Sb3AsS6, I at the S position (site 4 of 6) in a sheet, 1 out of 18 by DFT-HSE06 (remark: doubtful: it relaxed to a cell whose proportions differ from the given one's by over 8%) → work function 4.56 eV
Mn3N (P-6m2), (11-20) surface, 6.4 Å thick by DFT-HSE06 (remark: doubtful: the result may owe much to the strain of another method's geometry) → largest spin moment on one atom 4.241 μB
Fe5Co7 (P3m1) by SevenNet-l3i5 (machine-learned potential) → shear modulus (Hill average) 106.2 GPa, Young's modulus (Hill average) 275.5 GPa, elastic constant C11 355.0 GPa, elastic constant C12 146.1 GPa, elastic constant C13 144.7 GPa, elastic constant C33 470.8 GPa
copper (C2/m), substitutional Pt impurity (site 1 of 2), 1 out of 27 by DFT-HSE06 (remark: doubtful: it includes the strain energy of another functional's geometry) → substitution energy -0.89 eV
TaRh2Al (P4/mmm), (110) surface, 4.1 Å thick by DFT-PBEsol → surface energy 2.58 J/m2
UNI (P4/nmm), freestanding sheet, 1L by r2SCAN+D3(BJ) (remark: doubtful) → calculated band gap 0.00 eV
Zr2TiSn2Se10 (P3m1) by DFT (LDA) → calculated gap between filled and empty levels 0.019 eV
CaCu2As2 (P-3m1) by DFT-HSE06 → density of states within about 0.2 eV of the Fermi level 0.446 states/eV per atom
MgMnAu2 (P4/mmm), (110) surface, 6.8 Å thick by DFT-HSE06 (remark: doubtful: it includes the strain energy of another functional's geometry) → surface energy 0.91 J/m2
Sr2CuGa (R3m), (11-20) surface, 8.7 Å film by HISS → work function 2.90 eV
KLiSe (P4/nmm) by DFT-r2SCAN → bulk modulus 27 GPa
tin sesquiselenide (R-3m) by DFT-r2SCAN → density of states within about 0.2 eV of the Fermi level 0.339 states/eV per atom